HSE06 run on alpha-quartz silicon dioxide (P3221), substitutional Ga on the Si site neighboring substitutional Ga on the Si site (Ga_Si–Ga_Si), charge-state-specific ground-state geometry (remark: the supercell may bias an open shell's anisotropy; not checked against measurements) finished: (0/-1) charge transition level above the VBM at -1.5% hydrostatic volume change = 1.449 eV, (0/-1) charge transition level above the VBM at +1.5% hydrostatic volume change = 1.489 eV, (0/-1) charge transition level above the VBM at -2% biaxial strain in the (001) plane = 1.360 eV, (0/-1) charge transition level above the VBM at +2% biaxial strain in the (001) plane = 1.567 eV, Fermi level above EV at which the stable charge state changes between 0 and -1, for the lowest-energy defect orientation at -1% strain under uniaxial stress along [100] = 1.470 eV, Fermi level above EV at which the stable charge state changes between 0 and -1, for the lowest-energy defect orientation at +1% strain under uniaxial stress along [100] = 1.493 eV
HSE06 run on m-hafnium dioxide, substitutional Sn on the Hf site neighboring substitutional Mg on the Hf site (Sn_Hf–Mg_Hf), charge-state-specific ground-state geometry (remark: its two charges lie on unlike sites or axes; not checked against measurements) finished: (0/-2) charge transition level above the VBM at -1.5% hydrostatic volume change = 1.477 eV, (0/-2) charge transition level above the VBM at +1.5% hydrostatic volume change = 1.419 eV, (0/-2) charge transition level above the VBM at -2% biaxial strain in the (001) plane = 1.540 eV, (0/-2) charge transition level above the VBM at +2% biaxial strain in the (001) plane = 1.410 eV, CTL (0/-2) referenced to the valence band edge at -1% strain, uniaxial loading along [100] = 1.482 eV, CTL (0/-2) referenced to the valence band edge at +1% strain, uniaxial loading along [100] = 1.410 eV
HSE06 run on alpha-Al2O3 (R-3c), C on Al's site next to C on O's site, in its lowest form at each charge (remark: the supercell may bias an open shell's anisotropy; not checked against measurements) finished: (0/-1) charge transition level above the VBM at -1.5% hydrostatic volume change = 3.527 eV, (0/-1) charge transition level above the VBM at +1.5% hydrostatic volume change = 3.516 eV, (0/-1) charge transition level above the VBM at -2% biaxial strain in the (001) plane = 3.513 eV, (0/-1) charge transition level above the VBM at +2% biaxial strain in the (001) plane = 3.330 eV, Fermi level above EV at which the stable charge state changes between 0 and -1, for the lowest-energy defect orientation at -1% strain under uniaxial stress along [100] = 3.532 eV, Fermi level above EV at which the stable charge state changes between 0 and -1, for the lowest-energy defect orientation at +1% strain under uniaxial stress along [100] = 3.498 eV
HSE06 run on β-gallia (C2/m), substitutional Hf on the Ga site neighboring substitutional Be on the Ga site (Hf_Ga–Be_Ga), charge-state-specific ground-state geometry (remark: the supercell may bias an open shell's anisotropy; its two charges lie on unlike sites or axes; not checked against measurements) finished: (+1/0) charge transition level above the VBM at -1.5% hydrostatic volume change = 0.702 eV, (+1/0) charge transition level above the VBM at +1.5% hydrostatic volume change = 0.785 eV, (+1/0) charge transition level above the VBM at -2% biaxial strain in the (001) plane = 0.745 eV, (+1/0) charge transition level above the VBM at +2% biaxial strain in the (001) plane = 0.655 eV, CTL (+1/0) referenced to the valence band edge at -1% strain, uniaxial loading along [100] = 0.753 eV, CTL (+1/0) referenced to the valence band edge at +1% strain, uniaxial loading along [100] = 0.733 eV
HSE06 run on monoclinic zirconium oxide, substitutional Nb on the Zr site neighboring substitutional N on the O site (Nb_Zr–N_O), charge-state-specific ground-state geometry (remark: the pair may not be bound; the supercell may bias an open shell's anisotropy; its two charges lie on unlike sites or axes; not checked against measurements) finished: (-1/-2) charge transition level above the VBM at -1.5% hydrostatic volume change = 4.916 eV, (-1/-2) charge transition level above the VBM at +1.5% hydrostatic volume change = 4.773 eV, (-1/-2) charge transition level above the VBM at -2% biaxial strain in the (001) plane = 5.073 eV, (-1/-2) charge transition level above the VBM at +2% biaxial strain in the (001) plane = 4.639 eV, CTL (-1/-2) referenced to the valence band edge at -1% strain, uniaxial loading along [100] = 4.908 eV, CTL (-1/-2) referenced to the valence band edge at +1% strain, uniaxial loading along [100] = 4.767 eV
HSE06 run on carbon (Fd-3m), substitutional O neighboring substitutional Be (O_C–Be_C), charge-state-specific ground-state geometry finished: (-1/-2) charge transition level above the VBM at -1.5% hydrostatic volume change = 4.629 eV, (-1/-2) charge transition level above the VBM at +1.5% hydrostatic volume change = 4.573 eV, charge transition level ε(-1/-2) relative to the VBM at -2% biaxial strain in the (001) plane, most favorable defect orientation = 4.473 eV, charge transition level ε(-1/-2) relative to the VBM at +2% biaxial strain in the (001) plane, most favorable defect orientation = 4.257 eV, Fermi level above EV at which the stable charge state changes between -1 and -2, for the lowest-energy defect orientation at -1% strain under uniaxial stress along [110] = 4.534 eV, Fermi level above EV at which the stable charge state changes between -1 and -2, for the lowest-energy defect orientation at +1% strain under uniaxial stress along [110] = 4.490 eV
HSE06 run on anatase titania, substitutional Y on the Ti site neighboring substitutional Mg on the Ti site (Y_Ti–Mg_Ti), charge-state-specific ground-state geometry (remark: the pair may not be bound; its two charges lie on unlike sites or axes; not checked against measurements) finished: (-1/-3) charge transition level above the VBM at -1.5% hydrostatic volume change = 1.498 eV, (-1/-3) charge transition level above the VBM at -2% biaxial strain in the (001) plane = 1.738 eV, Fermi level above EV at which the stable charge state changes between -1 and -3, for the lowest-energy defect orientation at -1% strain under uniaxial stress along [100] = 1.549 eV
HSE06 run on wurtzite AlN (P63mc), Hf on Al's site next to Zr on Al's site, in its lowest form at each charge (remark: its two charges lie on unlike sites or axes; not checked against measurements) finished: (+1/0) charge transition level above the VBM at -1.5% hydrostatic volume change = 4.162 eV, (+1/0) charge transition level above the VBM at +1.5% hydrostatic volume change = 4.169 eV, (+1/0) charge transition level above the VBM at -2% biaxial strain in the (001) plane = 4.613 eV, (+1/0) charge transition level above the VBM at +2% biaxial strain in the (001) plane = 3.796 eV, Fermi level above EV at which the stable charge state changes between +1 and 0, for the lowest-energy defect orientation at -1% strain under uniaxial stress along [100] = 4.269 eV, Fermi level above EV at which the stable charge state changes between +1 and 0, for the lowest-energy defect orientation at +1% strain under uniaxial stress along [100] = 4.107 eV
HSE06 run on zinc(II) oxide, substitutional N on the O site neighboring substitutional In on the Zn site (N_O–In_Zn), charge-state-specific ground-state geometry (remark: its two charges lie on unlike sites or axes; not checked against measurements) finished: (+1/0) charge transition level above the VBM at -1.5% hydrostatic volume change = 0.581 eV, (+1/0) charge transition level above the VBM at +1.5% hydrostatic volume change = 0.639 eV, (+1/0) charge transition level above the VBM at +2% biaxial strain in the (001) plane = 0.769 eV, Fermi level above EV at which the stable charge state changes between +1 and 0, for the lowest-energy defect orientation at -1% strain under uniaxial stress along [100] = 0.573 eV, Fermi level above EV at which the stable charge state changes between +1 and 0, for the lowest-energy defect orientation at +1% strain under uniaxial stress along [100] = 0.619 eV
HSE06 run on cubic Sc2O3 (Ia-3), Al on Sc's site next to N on O's site, in its lowest form at each charge (remark: the pair may not be bound; the supercell may bias an open shell's anisotropy; not checked against measurements) finished: (0/-1) charge transition level above the VBM at -1.5% hydrostatic volume change = 2.474 eV, (0/-1) charge transition level above the VBM at +1.5% hydrostatic volume change = 2.434 eV, charge transition level ε(0/-1) relative to the VBM at -2% biaxial strain in the (001) plane, most favorable defect orientation = 2.485 eV, charge transition level ε(0/-1) relative to the VBM at +2% biaxial strain in the (001) plane, most favorable defect orientation = 2.371 eV, Fermi level above EV at which the stable charge state changes between 0 and -1, for the lowest-energy defect orientation at -1% strain under uniaxial stress along [110] = 2.441 eV, Fermi level above EV at which the stable charge state changes between 0 and -1, for the lowest-energy defect orientation at +1% strain under uniaxial stress along [110] = 2.438 eV
HSE06 run on wurtzite beryllia, substitutional F on the O site neighboring substitutional F on the O site (F_O–F_O), charge-state-specific ground-state geometry (remark: the pair may not be bound; not checked against measurements) finished: (+2/0) charge transition level above the VBM at -1.5% hydrostatic volume change = 6.780 eV, (+2/0) charge transition level above the VBM at +1.5% hydrostatic volume change = 6.713 eV, (+2/0) charge transition level above the VBM at -2% biaxial strain in the (001) plane = 6.926 eV, (+2/0) charge transition level above the VBM at +2% biaxial strain in the (001) plane = 6.483 eV, Fermi level above EV at which the stable charge state changes between +2 and 0, for the lowest-energy defect orientation at -1% strain under uniaxial stress along [100] = 6.773 eV, Fermi level above EV at which the stable charge state changes between +2 and 0, for the lowest-energy defect orientation at +1% strain under uniaxial stress along [100] = 6.669 eV
HSE06 run on germanium, substitutional Bi neighboring substitutional As (Bi_Ge–As_Ge), charge-state-specific ground-state geometry (remark: the pair may not be bound) finished: (+2/0) charge transition level above the VBM at -1.5% hydrostatic volume change = 0.278 eV, (+2/0) charge transition level above the VBM at +1.5% hydrostatic volume change = 0.306 eV, charge transition level ε(+2/0) relative to the VBM at -2% biaxial strain in the (001) plane, most favorable defect orientation = 0.159 eV, charge transition level ε(+2/0) relative to the VBM at +2% biaxial strain in the (001) plane, most favorable defect orientation = 0.131 eV, Fermi level above EV at which the stable charge state changes between +2 and 0, for the lowest-energy defect orientation at -1% strain under uniaxial stress along [110] = 0.211 eV, Fermi level above EV at which the stable charge state changes between +2 and 0, for the lowest-energy defect orientation at +1% strain under uniaxial stress along [110] = 0.248 eV